Formula	Symmetry	Method	Result
BaSrTi₂O₆	R3m, no. 160	DFT-r2SCAN	total magnetic moment per atom 0.00 μB/atom
LiScTi₂O₆	Pmc2₁, no. 26	DFT-r2SCAN	total magnetic moment per atom 0.00 μB/atom
LiVBeH₅	C2/c, no. 15	DFT-r2SCAN	largest atom-resolved magnetic moment 1.65 μB; spontaneous magnetization 0.00 T; E(lowest non-FM order) − E(FM) -155 meV per magnetic atom
CsAg₂BaTe₄	I4mm, no. 107	DFT-r2SCAN	average volume per atom 34.0 Å3/atom